Calculated properties

Q: What does r2SCAN+rVV10 give for Ba$_3$Cu$_2$Si$_4$ (P$\bar{6}$2m)?
A: The crystal density is 4.83 g/cm³, the formation energy ΔE$_{cp}$ relative to the most competing phases is 25 meV atom⁻¹, the cohesive energy (E$_{coh}$) is 4.25 eV atom⁻¹ and the total density of states (TDOS) at E$_F$ is 0.59 per eV per atom.

Q: What does r2SCAN+rVV10 give for LiCu$_3$HfTe$_4$ (P$\bar{4}$3m)?
A: The crystal density is 6.43 g/cm³, the formation energy ΔE$_{cp}$ relative to the most competing phases is 56 meV atom⁻¹ and the cohesive energy (E$_{coh}$) is 3.93 eV atom⁻¹.

Task: estimate the GGA-PBEsol result for Ti$_6$AuIn (Pm$\bar{3}$).
Answer: crystal density 7.48 g/cm³ and total density of states (TDOS) at E$_F$ 1.07 per eV per atom

Q: What does r2SCAN+rVV10 give for RbIF$_2$ (Pa$\bar{3}$)?
A: The crystal density is 4.21 g/cm³, the formation energy ΔE$_{cp}$ relative to the most competing phases is 76 meV atom⁻¹ and the cohesive energy (E$_{coh}$) is 2.99 eV atom⁻¹.